First-principles data

a-InGaZnO<sub>4</sub> (cooling rate 3 K/ps), In atom (bonded to 5 O; 2.79 Å from the defect) at an O vacancy holding one H (charge +1; as H on metal; the missing O was bonded to 2 In, 1 Ga and 1 Zn; nearest metals In at 2.1 Å, Zn at 2.2 Å, Ga at 2.2 Å, In at 2.8 Å and Ga at 3.3 Å) by LAK on r2SCAN geometries (remark: such values missed their lab check, which had only other elements; a learned potential made the glass; includes a lasting rearrangement of the glass) → C_Q(¹¹⁵In) -307 MHz